At the rev-vdW-DF2 level, the band of the antisymmetric C-H stretch of CH3 bonded to C (4 modes per cell) at the reacting site after the step Ru(dmbd)(CO)3 → Ru(dmbd)(CO)2* + CO* (dmbd = 2,3-dimethylbutadiene) on pristine Al(111) slab (cell covering 1.1 square nanometres) (remark: the product may have lower forms) shows an average bond length for the stretching mode of 1.102 Å.

At the LAK on r²SCAN geometries level, an O atom (bonded to 1 Ga and 2 Zn at 1.81 to 1.90 Å) (the lower in coupling of 2 such) in non-crystalline Ga-Zn oxide of metal composition Ga:Zn = 1:2 (defect-free quenched configuration #7) (remark: such values missed their lab check; a learned potential made the glass) shows a ¹⁷O C_Q of 4.49 MHz.